Simulation summary

Within r²SCAN+U, a (11-1) slab of Y16Mo15O48Se (P-1) is found to have a specific surface energy of 1.46 J m-2. Interstitial Ag in Hg3BeSe4 (I-42m) was studied in r²SCAN+rVV10, where its relaxation volume Ω_rel of an interstitial silver atom equals 19.7 Å³ and its change in total magnetic moment of the cell on adding one Ag atom equals 0.00 μB. Within r²SCAN+rVV10, Sc2(CN2)3 (R-3c) is found to have a compression modulus of 87 GPa. Within r²SCAN+rVV10, Gd3GaO (Pm-3m) is found to have a modulus of rigidity (G) of 51 GPa and an E of 128 GPa. Within DFT (r2SCAN), HfGa2 (I41/amd) is found to have a formation energy from the elements of -0.50 eV/atom. SrNiZn (C2/m) was studied in DFT (r2SCAN), where its theoretical bandgap equals 0.00 eV. Within revTPSS, YCo4B (P6/mmm) is found to have a formation energy from the elements of -0.28 eV/atom. The (11-20) surface of ScNi5 (P6/mmm) was studied in DFT (r2SCAN), where its specific surface energy equals 2.18 J m-2. Sn3As2Te2S4 (R-3m) (scheme: MBD-FI, parts: layers) was studied in HSE06 without dispersion (on r²SCAN+rVV10's structures), where its exfoliation energy (HSE06, no vdW correction) equals -0.9 meV/Å^2. Er3Pd2CuIn3 (P-62m) was studied in DFT (r2SCAN), where its compression modulus equals 96 GPa. Within DFT (r2SCAN), a (11-20) slab of BaZn7O8 (P3m1) is found to have a specific surface energy of 0.30 J m-2. In experiments on Ge (phase not stated), the hole mass is 0.34 m_e (20 to 300 K, average hole mass from electrical measurements). Ge (P43212) was studied in HSE06 with spin-orbit coupling where it matters, averaged at 300 K, over all directions, where its average hole effective mass (HSE06) equals 0.29 m0. Within DFT (r2SCAN), a (110) slab of FeCo2B (Pnma) (remark: on (110), with the saddle 0.11 eV below the gas) is found to have a r²SCAN barrier height E_b for dissociative chemisorption of gaseous H2 of 0 eV. Fe on Ga's site in GaNbO4 (C2/m) was studied in r²SCAN, against HSE06's band edges, where its donor CTL below the CB minimum equals 3.42 eV, its E_A − E_V equals 3.94 eV and its ionization energy of the deepest defect level, measured from the nearer band edge equals 1.70 eV. A (010) slab of Pr3SiS2 (Immm) was studied in r²SCAN+rVV10, where its specific surface energy equals 0.85 J m-2. Within DFT (r2SCAN), CaAl4S7 (Pmn21) is found to have a theoretical bandgap of 3.91 eV. Within DFT (r2SCAN), Pt4Cu3Sb (I4/mmm) is found to have a volumetric mass density of 15.64 g/cm³, a signed distance to the hull of all other phases (positive above) of 23 meV/atom, a cohesive energy of the solid of 4.84 eV/atom and a DOS at the Fermi level of 0.31 per eV per atom. Mo4O11 (Pnma) was studied in hybrid DFT (HSE06), where its volumetric mass density equals 4.12 g/cm³. A (10-10) slab of Nb2CP (P63/mmc) was studied in DFT (PBEsol), where its specific surface energy equals 2.11 J m-2. Within DFT (r2SCAN), a (11-21) slab of ScFeGe (P-62m) is found to have a specific surface energy of 1.55 J m-2. Within hybrid DFT (HSE06), TiSnS2 (R-3m) is found to have a theoretical bandgap of 0.00 eV. Within r²SCANh, CaZn15Ge16O48 (R3) is found to have a theoretical bandgap of 4.30 eV. La2SiO5 (P21/c) was studied in DFT (r2SCAN), where its magnetization M equals 0.00 μB/atom. A (110) slab of Li2In2GeSe6 (Cc) was studied in DFT (r2SCAN), where its specific surface energy equals 0.27 J m-2. Within DFT (r2SCAN), K2CdTe2 (Ibam) is found to have a clamped-ion permittivity ε_∞ computed with the r2SCAN functional of 4.54. Within r²SCAN, against HSE06's band edges, interstitial Cl in La2O2(O2) (C2/m) is found to have an E_A − E_V of 1.19 eV and an ionization energy of the deepest defect level, measured from the nearer band edge of 1.19 eV. Within HSE06, as a correction to r²SCAN+rVV10, a (110) slab of GaCrTeO6 (P42nm) is found to have a HSE06 ionisation potential (IP) of 8.31 eV and an EA (HSE06, most stable surface) of 4.73 eV. Within r²SCAN+U, Zn7Ni8SnO16 (R-3m) is found to have a highest magnetic moment on any atom of 1.69 μB, a magnetization of 0.00 T and an energy of the lowest non-ferromagnetic order relative to the ferromagnetic state of -11 meV per magnetic atom. CaTi4N5 (I4/m) was studied in DFT (r2SCAN), where its magnetization M equals 0.00 μB/atom. InAsTe (Pnma) was studied in hybrid DFT (HSE06), where its theoretical bandgap equals 0.82 eV. Within DFT (r2SCAN), a (321) slab of Y2CdIn (Fm-3m) is found to have a specific surface energy of 1.12 J m-2. Within r²SCAN+rVV10, CdGa4As4S (R3m) is found to have a volumetric mass density of 5.23 g/cm³, a signed distance to the hull of all other phases (positive above) of 7 meV/atom and a cohesive energy of the solid of 3.38 eV/atom.